DFT results

Formula; Case; Theory; Remark; Result
substitutional N at the O site in low-density amorphous InGaZnO₄ (ρ = 5.53 g/cm³); O site initially coordinated by four In (2.13, 2.16, 2.22, 2.34 Å), Fermi level at the CBM, chemical potentials from ½N₂ and ½O₂; DFT-r2SCAN; "a learned potential made the glass; not checked against measurements, and a related check on crystals missed; a single hole may be bound too weakly; one site in one model"; energy required to form the defect in charge state 0 4.70 eV
gaseous MnO2Cl; name: chlorodioxomanganese; ωB97X-D3(BJ); a ground state's spin is unsure; "harmonic vibrational wavenumber (mode 1 of 6, in increasing order) 132 cm-1; harmonic vibrational wavenumber (mode 2 of 6, in increasing order) 188 cm-1; harmonic vibrational wavenumber (mode 3 of 6, in increasing order) 320 cm-1; harmonic vibrational wavenumber (mode 4 of 6, in increasing order) 490 cm-1; harmonic vibrational wavenumber (mode 5 of 6, in increasing order) 1082 cm-1; harmonic vibrational wavenumber (mode 6 of 6, in increasing order) 1136 cm-1"
gaseous PdF3; name: palladium trifluoride; B2GP-PLYP-D3(BJ)//ωB97X-D3(BJ); "not checked against measurements; spin-contaminated"; anion VDE 5.29 eV
gadolinium-doped Ga₀.₇₅Sc₀.₂₅N, hexagonal BN-like polymorph with planarity enforced, 4.17% cation-site doping; fully relaxed, single Ga₃₄Sc₁₂Gd₂N₄₈ SQS; r2SCAN+rVV10; -; "effective coordination number of N 4.0; average bond length of N 2.026 Å"
transition state for the gas-phase protolysis reaction Ga(CH₃)₃ + HCOOH → Ga(HCOO)(CH₃)₂ + CH₄; singlet reaction channel; ωB97X-D3(BJ); -; "d(Ga–C) of the breaking bond 2.16 Å; MBO(Ga–C) for the breaking bond 0.60; d(H–O) of the breaking bond 1.21 Å; MBO(H–O) for the breaking bond 0.49; r_Ga–O (forming bond) 2.02 Å; Mayer bond index for the forming Ga-O bond 0.50"
amorphous TaN with one added Hf atom; initially placed in the largest voids and relaxed, averaged over sites; PBEsol on r2SCAN geometries; "not checked against measurements; a learned potential made the glass"; solution energy relative to bulk Hf -1.34 eV
amorphous AlF3; reaction AlCl* + F* + HCl(g) → AlCl2* + HF(g) at a top Al atom (originally bonded to 5 F), 1.39 nm² cell; RPBE//r2SCAN+rVV10; "not checked against measurements; one site of one small amorphous model"; ΔE_rxn for the ligand-uptake step 0.50 eV
the reaction cyclo[CCCH2CHCHCHCH2CH]* → cyclo[CCCH2CHCHCCH2CH]* + H* on Rh(211); -; harmonic transition-state theory on optB88-vdW//rev-vdW-DF2; the same calculation in rev-vdW-DF2 missed its lab check on barriers; "base-10 logarithm of the forward reaction rate constant in s⁻¹ at 200 °C 3.0; base-10 logarithm of the forward reaction rate constant in s⁻¹ at 300 °C 4.8; base-10 logarithm of the forward reaction rate constant in s⁻¹ at 400 °C 6.0; log10 of the reverse rate constant in s⁻¹ at 300 °C, per site at unit coverages 7.2"
interstitial oxygen in amorphous gallium zinc oxide (Ga:Zn = 1:2); site forming a peroxide in charge state 0, one O bonded to Ga (1.89 Å) and Zn (1.98 Å), the other to two Zn (1.96 and 1.98 Å), Fermi level at the CBM, relative to ½O₂; DFT-HSE06; "a learned potential made the glass; not checked against measurements, and a related check on crystals missed; a single hole may be bound too weakly; one site in one model"; energy required to form the defect in charge state -1 -0.42 eV
CH₃CCH adspecies on the Al termination of Al₃Ta(110); -; optB88-vdW//rev-vdW-DF2; the same calculation in rev-vdW-DF2 missed its lab check on binding energies; "Gibbs adsorption energy within the harmonic approximation at 200 °C and 10 Pa -0.37 eV; Gibbs adsorption energy within the harmonic approximation at 300 °C and 10 Pa -0.10 eV; Gibbs adsorption energy within the harmonic approximation at 400 °C and 10 Pa 0.16 eV"
a-Si₃N₄ surface bearing 4.3 NH₂ groups and 4.3 NH groups per nm²; "tetrakis(dimethylamido)hafnium adsorbed on a full inhibitor layer of dichlorodimethylsilane (bound by SiMe2Cl2 + H* → SiC2H6Cl* + HCl; 2.6 per nm²), lateral cell area 1.16 nm², under 10 Pa of gas"; transition-state theory on rev-vdW-DF2//r2SCAN+rVV10; "not checked against measurements; one patch of a glass that a learned potential made; the slab has a lower form; with estimated vibrations"; log10 of the equilibrium site occupancy (fraction of sites) by the intact molecule at 250 °C, neglecting reactions -9.6
isolated neutral Cl–Ti atom pair; unrestricted formalism, lowest electronic state obtained; scalar-relativistic ωB97M-V; unlike r2SCAN's; "net number of unpaired spins at a separation of 0.8 Å 3; net number of unpaired spins at a separation of 1 Å 3; net number of unpaired spins at a separation of 1.1 Å 3; net number of unpaired spins at a separation of 1.8 Å 1; net number of unpaired spins at a separation of 2 Å 1"